DFT results

Within r2SCAN, ScSi2 (space group C2/c) is found to have a density of states within about 0.4 eV of the Fermi energy of 0.379 states/eV per atom.